| crystal | case | functional | remark | mean ICOHP before surface modification of the Y–F and Y–O backbonds that stay unbroken (surface Y that binds 1 of the added F atoms) [eV] | modified-surface average ICOHP of uncleaved back bonds to fluorine and oxygen, for surface yttrium bound to 1 of the introduced fluorine atoms [eV] |
|---|---|---|---|---|---|
| fluorinated bixbyite Y2O3(111), with 3.1 bridging F per nm², after adsorbing 3.1 HF per nm² | 1.94 nm² cell | r2SCAN+rVV10 | a rebuilt layer, which a real surface needn't reach; from a provisional projection | -3.60 | -3.25 |